{"compound": "m-ZrO2(-111) (hydroxylated, 4.5 bridging OH per nm²)", "system": "ordered monolayer of the silanetriol C4H12O3Si (O-H* + R-Si(OH)3 → O-Si(OH)2R* + H2O, R = butyl)", "method": "BEEF-vdW on rev-vdW-DF2 geometries", "remark": "this kind of calculation missed its lab check; the silanes aren't cross-linked; at one density or more, includes a rearrangement of the surface; at one density or more, protons moved, so the layer isn't quite the equation's product", "grafting density that minimizes the energy per molecule (candidates 2.25 and 4.51) [molecules/nm²]": 2.25}
{"compound": "clean rutile SnO2(110)", "system": "ordered monolayer of the thiol C12H10S (R-SH → RS* + H*, R = biphenyl-4-yl, H* on a surface anion)", "method": "r2SCAN+rVV10 on rev-vdW-DF2 geometries", "remark": "this kind of calculation missed its lab check; sensitive to the slab's thickness", "grafting density giving the lowest per-molecule energy (of 2.33, 3.11 and 4.66) [molecules/nm²]": 2.33}
{"compound": "unmodified silver (111)", "system": "ordered monolayer of C6H6O (R-OH → RO* + ½ H2, R = phenyl)", "method": "r2SCAN+rVV10 on rev-vdW-DF2 geometries", "remark": "this kind of calculation missed its lab check", "grafting density giving the lowest per-molecule energy (of 3.47, 3.97 and 4.63) [molecules/nm²]": 3.97}